Calculated properties

We ran PBEsol on a (110)-oriented film of NbRh2Al3 (~8 Å thick, indexed on the ordered crystal's axes) and found that its a is 4.156 Å, its lattice parameter b is 9.874 Å, its average nearest-neighbor distance is 2.552 Å and its thickness between the outermost atoms is 6.470 Å.
When the point defect Bi_Sn in ordered Sn0.25Ge0.75Te [R3m, rhombohedral] (sublattice concentration 1/4) is calculated with r²SCAN, the a is 8.487 Å, the c is 11.54 Å, the ⟨dNN⟩ (dopant site, 6-fold coordination) is 3.151 Å and the per-atom volume change ΔV/V0 is 0.858 %.
We ran r²SCAN on FrMnCl3 [P63/mmc, hexagonal] and found that its a is 7.419 Å and its c is 6.243 Å.
We ran r²SCAN on AgF (argentous fluoride) [P63/mmc, hexagonal] and found that its a is 3.155 Å, its c is 6.576 Å, its volumetric mass density is 7.434 g/cc, its average nearest-neighbor distance is 2.454 Å and its min. internuclear distance is 2.454 Å. In experiments on AgF (Fm-3m), the density is 7.076 g/cm³ (293 K).